First-principles data

intermetallic FePd8 in I4/mmm, tetragonal, (110) surface plane
functional: r2SCAN
E_vac − EF: 4.89 eV

MgPd2Sb in Fm-3m, (111) surface
functional: r²SCAN+rVV10
E_vac − EF: 4.81 eV

Y2Ge5 (yttrium germanide) in Pmmn, orthorhombic, (112) surface plane
functional: r2SCAN
E_vac − EF: 3.83 eV

MgNi2Sb (magnesium nickel antimonide) in P6_3/mmc, hexagonal, (0001) surface plane, spin-paired calculation
functional: r2SCAN
E_vac − EF: 3.37 eV